DFT results

Crystal; Space group; System; Theory; Energy relative to the unstrained cell [meV/atom]; Uniaxial stress, positive in tension [GPa]
Si2CGe; P3m1; -3.6% strain along the [0001] axis, no transverse cell relaxation; PET-OMat-S (machine-learned potential); 17.98; -10.72